First-principles data

We ran r2SCAN on a neutral Pd monovacancy (next to 5 Ga, 2 Ge and 6 Pd) in Ga₃Pd₄Ge in R3, rhombohedral (32-atom supercell) and found that its mean radial displacement of the defect's first coordination shell (positive outward) is -0.055 angstrom and its displacement d_max of the most displaced host atom is 0.147 angstrom.
When a neutral In monovacancy (site 2 of 2) in In₃Pt₁₂Ti in P4/mmm, tetragonal (32-atom supercell) is calculated with r2SCAN, the mean radial displacement of the defect's first coordination shell (positive outward) is -0.061 angstrom and the displacement d_max of the most displaced host atom is 0.124 angstrom.
When a neutral Fe monovacancy in Ir₂FeW in P4/mmm, tetragonal (32-atom supercell) is calculated with PBEsol, the mean radial displacement of the defect's first coordination shell (positive outward) is 0.001 angstrom and the displacement d_max of the most displaced host atom is 0.040 angstrom.
We ran r2SCAN on a neutral Y monovacancy in Y₂RbCsSe₄ in P-6m2, hexagonal (32-atom supercell) and found that its mean radial displacement of the defect's first coordination shell (positive outward) is 0.212 angstrom and its displacement d_max of the most displaced host atom is 0.381 angstrom.